Calculated properties

[a learned potential] amorphous (Al2O3)0.316(SiO2)0.553(MgO)0.132: volumetric mass density = 2.574 g/cm3, number density = 76.724 atoms/nm³, average coordination number of the cations = 4.219
[r2SCAN] amorphous Fe52Co16B32 (remark: a learned potential made the glass): density d = 7.30 g/cm3